DFT results

We ran LAK ΔSCF on r2SCAN geometries on an added Si atom (bonded to 3 N at 1.78 to 1.86 Å and 2 O at 1.83 to 1.86 Å; in the electrode's outer plane that the polarization points towards) at Si on Ti's site (in the electrode's outer plane that the polarization points towards) in a stack of TiN(111)/orthorhombic Hf₀.₅Zr₀.₅O₂/TiN(111) stack with 5.6 additional O atoms per nm² (remark: atoms' shifts narrowly missed their lab check; one small model of the interface; the oxide has a head-to-head domain wall; the oxide's binding energies are probably too high) and found that its core-level Si 2p binding energy (from the Fermi level, calibrated to one measured line) is 102.53 eV.